Simulation summary

[vdW-DF3-opt1] SiTe2 (space group Ibam), +1.5% biaxial strain in the (001) plane: energy relative to the unstrained structure = 1.217 meV atom⁻¹, mean in-plane stress (negative in compression) = 0.381 GPa
[PET-OMat-S+D3(BJ) (machine-learned potential)] In2Al2PAs3 (space group R3m), [1-100]–[11-20] shear strain: +3.38%: energy relative to the unstrained structure = 2.946 meV atom⁻¹, shearing stress = 1.163 GPa
[r²SCAN] wurtzite magnesium telluride (space group P63mc), uniaxially strained by -3% along [11-20]: energy relative to the unstrained structure = 3.755 meV atom⁻¹, uniaxial stress σ (positive in tension) = -1.201 GPa
[r²SCAN+D3(BJ)] alpha-quartz GeO2 (space group P3121), -1.5% biaxial strain in the (0001) plane: energy relative to the unstrained structure = 1.482 meV atom⁻¹, mean in-plane stress (negative in compression) = -1.212 GPa
[GGA-PBEsol] Mg2Cd2Hg2TeS5 (space group C2), uniaxially strained by +1.5% along [010]: energy relative to the unstrained structure = 0.421 meV atom⁻¹, uniaxial stress σ (positive in tension) = 0.359 GPa
[r²SCAN+SOC] silver indium telluride (space group I-42d), (100)-plane biaxial strain: -1.6%: energy relative to the unstrained structure = 2.254 meV atom⁻¹, mean in-plane stress (negative in compression) = -0.668 GPa
[WC] zinc-blende magnesium selenide, [001]–[110] shear strain: +3.6%: energy relative to the unstrained structure = 2.330 meV atom⁻¹, shearing stress = 0.791 GPa
[r²SCAN+D3(BJ)] palladium dioxide (space group P63mc), biaxially strained by +1.5% in the (0001) plane, cell otherwise fixed: energy relative to the unstrained structure = 6.093 meV atom⁻¹, mean in-plane stress (negative in compression) = 6.038 GPa